Crystal & Case & Method & Remark & Result \\
\hline
initially bare NiAl(110), after adsorbing 13.0 H per nm² & removal of one surface atom as AlH3(g), 0.92 nm² cell & RPBE//r2SCAN+rVV10 & not checked against measurements; an upper bound & ΔE$_{rem}$ (minimum over sites found, any ligands supplied by the surface) 2.33 eV \\
3C polytype of SiC (F-43m) in which tin substitutes for 0.926% of the silicon atoms (4.5×10²⁰ dopants per cm³) & periodic array of neutral dopants, at the undoped r2SCAN lattice, no spin-orbit coupling & TASK on r2SCAN geometries & not checked against measurements & relative conduction band velocity at E$_{F}$ assuming one electron per dopant (doped over undoped, with the dopant-array band-folding correction) 1; unfolded conduction-band spectral weight at the Fermi level expected for one electron per dopant 99 %; Sn character of the conduction band at the Fermi level corresponding to one electron per dopant 1.1 %; fraction of the conduction band on the replaced host atom prior to doping, at the filling level for one electron per dopant 0.6 % \\